[PBEsol] trigonal RaPbTeO6 (space group P312, trigonal): computed minimum direct band gap = 1.792 eV
[r2SCAN] cubic BaAuGa (space group P213, cubic), (001) facet, 6.9 Å slab (remark: doubtful: the gap is so narrow that the bands may be crossed or inverted): computed minimum direct band gap = 0.145 eV
[LDA] monoclinic Mo2S2SeTe (space group Pm, monoclinic), ultrathin sheet, 4-layer stack (remark: doubtful: the gap is so narrow that the bands may be crossed or inverted): computed minimum direct band gap = 0.225 eV
[MVS] rhombohedral ZnS2C2O6F6 (space group R-3, rhombohedral): computed minimum direct band gap = 7.332 eV
[HSE06] Al3BNP3 (space group Cm), (010) surface, 7.0 Å film: computed minimum direct band gap = 1.954 eV
[HISS] monoclinic SrMg2Bi2 (space group C2/m, monoclinic): computed minimum direct band gap = 0.790 eV
[GW (G₀W₀@r²SCAN)] orthorhombic C2N2H5Cl (space group Cmc21, orthorhombic): computed minimum direct band gap = 9.005 eV
[HSE06] tetragonal Ga2Al3Sb5 (space group I-4m2, tetragonal), (100) facet, 6.5 Å slab: computed minimum direct band gap = 1.053 eV